Crystal & System & Method & Remark & Thermodynamic charge-state transition energy (+3/+1) from the valence band top of Al0.25Ga0.75N [eV] & Thermodynamic charge-state transition energy (+1/0) from the valence band top of Al0.25Ga0.75N [eV] & Thermodynamic charge-state transition energy (0/-1) from the valence band top of Al0.25Ga0.75N [eV] \\
\hline
V_N near the Si3N4/Al0.25Ga0.75N interface on the polar faces of Al0.25Ga0.75N & 3.9 Å deep in Al0.25Ga0.75N, measured from interface 1, its cation face (0001) adjoining Si3N4 & HSE06 & one site in one model; this method missed its lab check & 0.64 & 3.02 & 3.28 \\